Computed values

LAK on r²SCAN geometries gives MgZnO2 (Pmc21) with Nb on 6.25% of the Mg sites (1.3×10²¹ cm⁻³) (ordered alloy, periodic array of neutral dopants, at the undoped r2SCAN lattice, no spin-orbit coupling) (remark: not checked against measurements) a mean energy of the minority-spin Nb d level in the conduction band (above the valence band edge) of 5.85 eV, a bottom of the minority-spin Nb d level in the conduction band (above the valence band edge) of 5.43 eV, a top of the minority-spin Nb d level in the conduction band (above the valence band edge) of 7.02 eV, a filling of the minority-spin Nb d level in the conduction band of 0.0 % and a share on Nb of the minority-spin Nb d level in the conduction band of 57 %.